DFT results

DFT (r2SCAN) gives the titanium iridium germanide TiIrGe (Pnma) a ⟨V_Bader⟩(Ti) of 10.2 Å^3, a ⟨V_Bader⟩(Ir) of 20.7 Å^3 and a ⟨V_Bader⟩(Ge) of 14.8 Å^3.

DFT (r2SCAN) predicts that Y6AsP2Se3 (C2/m) has a mean energy of the filled phosphorus 3p states measured from the Fermi level of -3.45 eV, a number of electrons in occupied 4p states per Se atom of 4.7 and a mean energy of the filled selenium 4p states measured from the Fermi level of -4.74 eV.

DFT (r2SCAN) predicts that Mg2NiGa8 (P4/mmm) has a modulus of rigidity of 21.1 GPa, an E of 57.5 GPa, a lateral contraction ratio ν of 0.36, a mass per unit volume of 5.99 g/cc, a K of 70.3 GPa and an AU of 0.38.

DFT (r2SCAN) gives Sc4RuRh intermetallic (P4/mmm) a ⟨V_Bader⟩(Sc) of 14.3 Å^3, a ⟨V_Bader⟩(Ru) of 31.1 Å^3 and a ⟨V_Bader⟩(Rh) of 31.0 Å^3.

DFT (r2SCAN) predicts that SrPdAuIn2 intermetallic (P4/nmm) has an interband contribution to ε2 at 0.5 eV of 55, an interband contribution to ε2 at 0.75 eV of 61, an interband contribution to ε2 at 1 eV of 44, an interband contribution to ε2 at 1.25 eV of 25, an interband contribution to ε2 at 1.5 eV of 21 and an interband contribution to ε2 at 2 eV of 13.

r²SCAN+U+rVV10 gives the iron iridium bromide FeIrBr6 (P-31c) a principal EFG component Vzz at the Fe site of 0.67 ×10²¹ V/m², an EFG asymmetry (Fe) of 0.00, a principal EFG component Vzz at the Br site of -35.0 ×10²¹ V/m², an EFG asymmetry (Br) of 0.79, a Br quadrupolar coupling constant CQ (absolute value) of 261 MHz and a highest Br NQR frequency of 144 MHz.

DFT (r2SCAN) predicts that VAl13 intermetallic (C2/m) has a width of the photon-energy range with hyperbolic dispersion of 0.00 eV and a mean imaginary part of the interband dielectric function from 800 to 2500 nm of 104.

r²SCAN shifted to the HSE06 gap predicts that CdZnO2 (Cm) has a refractive index extrapolated to infinite wavelength of 2.22, a high-frequency relative permittivity of 4.91, a n at 589 nm of 2.37, a birefringence in the long-wavelength limit of 0.024, a double refraction for 589 nm light of 0.178 and a photon energy at which the direct absorption coefficient reaches 1 μm⁻¹ of 1.52 eV.

r²SCAN+rVV10 predicts that AgIn3Bi2 intermetallic (Cmcm) has a σ_abs/V for a small spherical nanoparticle in water at λ = 400–700 nm of 7.6 μm²/μm³ and a σ_abs/V for a small spherical nanoparticle in water at λ = 700–1350 nm of 2.3 μm²/μm³.

r²SCAN+rVV10 predicts that the strontium lanthanum gold sulfide SrLaAuS3 (P2_1/m) has a ΔEf of -1.80 eV atom⁻¹.

DFT (r2SCAN) gives CaPt2Zn5 intermetallic (Immm) a ħω_p of 5.78 eV, a square root of the mean-square Fermi velocity of 7.79 ×10⁵ m/s, a λ × ρ0 of 12.1 ×10⁻¹⁶ Ω m², a minimum plasma energy ħω_p of 5.65 eV, a highest plasma frequency ωp in any direction of 5.87 eV and a product of resistivity and electron mean free path along the most favourable axis of 11.8 ×10⁻¹⁶ Ω m².

DFT (r2SCAN) gives the magnesium iron arsenide MgFeAs (P4/nmm) a real permittivity ε′ at 633 nm of 15 and an imaginary part of the dielectric constant at a wavelength of 633 nm of 16.

DFT (r2SCAN) predicts that Ta3FeRu2 intermetallic (Cmmm) has a max. atomic-sphere spin moment ms of 2.20 μ_B.

r²SCAN+rVV10 gives the francium sodium bromide Fr2Na3Br5 (C2/m) a number of electrons in occupied 4p states per Br atom of 5.8 and a VBM-referenced center of mass of the occupied Br 4p partial DOS of -0.79 eV.

DFT (r2SCAN) predicts that Zr4FeIr intermetallic (I422) has a ħω_p of 2.28 eV, a square root of the mean-square Fermi velocity of 2.25 ×10⁵ m/s, a λ × ρ0 of 24.1 ×10⁻¹⁶ Ω m², a minimum plasma energy ħω_p of 2.25 eV, a highest plasma frequency ωp in any direction of 2.34 eV and a product of resistivity and electron mean free path along the most favourable axis of 23.9 ×10⁻¹⁶ Ω m².

DFT (r2SCAN) predicts that ScCrIr4Ga2 intermetallic (P4/mmm) has a net magnetic moment μ of 0.00 μ_B/atom.

DFT (r2SCAN) predicts that Rh3Zn7 intermetallic (C2/m) has a L* of 75, a CIELAB red-green coordinate a* of 1, a CIE 1976 b* coordinate of 8 and a colour coordinate C* (CIELAB) of 8.

hybrid DFT (HSE06) gives the indium titanium fluoride InTiF5 (Immm) a theoretical energy gap of 2.38 eV.

r²SCAN+rVV10 gives the lithium mercury cadmium iodide Li2HgCdI6 (R3) a number of electrons in occupied 5d states per Hg atom of 10, a VBM-referenced center of mass of the occupied Hg 5d partial DOS of -6.39 eV, a number of electrons in occupied 4d states per Cd atom of 10, a VBM-referenced center of mass of the occupied Cd 4d partial DOS of -7.79 eV, a number of electrons in occupied 5p states per I atom of 5.6 and a VBM-referenced center of mass of the occupied I 5p partial DOS of -1.48 eV.

DFT (r2SCAN) gives VRh4Zn2Ga (P4/mmm) a mean imaginary part of the interband dielectric function from 800 to 2500 nm of 27.

DFT (r2SCAN) predicts that Sc4Rh2AuIn intermetallic (R-3m) has a cell volume per atom of 18.7 Å³ per atom.

DFT (r2SCAN) gives MoPd6Cu intermetallic (P4/mmm) a B0 of 201 GPa.

r²SCAN+U predicts that UP2O7 (P1) has a shortest P–O distance of 1.51 Å and a shortest U–O distance of 2.23 Å.

r²SCAN shifted to the HSE06 gap gives the cesium potassium zinc hydride Cs3KZn2H8 (P-3m1) a photon energy at which the direct absorption coefficient reaches 1 μm⁻¹ of 5.02 eV, a theoretical optical absorption onset relative to Eg of 0.28 eV, a photon energy at which the direct absorption coefficient reaches 10 μm⁻¹ of 5.25 eV, an α_dir(589 nm) of 0.00 per μm and a theoretical maximum power conversion efficiency of a 0.5 μm thick solar cell from direct absorption of 0.0 %.